RPBE//r²SCAN+rVV10 predicts that the reaction La-O-H* + SiH3(NiPr2) → La-O-SiH3* + HNiPr2 (next cycle's ligand exchange; following O-H* + LaCp3 → O-La(C5H5)2* + CpH and then O-La(C5H5)2* + H2O → O-La(C5H5)(OH)* + CpH and then O-La(C5H5)(OH)* + H2O → O-La(OH)2* + CpH; the grafted La is bonded to two O and two OH of the surface) on α-cristobalite SiO2(101) with a single-silanol density of 4.9 nm⁻² (1.63 nm² cell) (remark: not checked against measurements; the reference surface relaxed to a lower form; the starting fragment isn't quite the equation's) has an adsorption energy before reaction (negative if bound) of 0.08 eV, a reaction energy (from the separated reactants to the separated products) of -0.64 eV, a reaction energy (from the separated reactants to the separated products, at the best site found) of -0.63 eV, a reaction energy (from the separated reactants to the adsorbed products, before desorption) of -0.25 eV and a desorption energy of the gaseous product of -0.40 eV.

rev-vdW-DF2//r²SCAN+rVV10 gives the reaction Ge-H* + ZrCp(NMe2)3 → Ge-Zr(C5H5)(NMe2)2* + HNMe2 (ligand exchange on a hydrogen-ended surface) on Ge(100)-(2×1), with one H on each dimer atom (1.28 nm² cell) (remark: not checked against measurements) an adsorption energy before reaction (negative if bound) of -0.58 eV, a reaction energy (from the separated reactants to the separated products) of -0.60 eV, a reaction energy (from the separated reactants to the adsorbed products, before desorption) of -1.05 eV and a desorption energy of the gaseous product of 0.46 eV.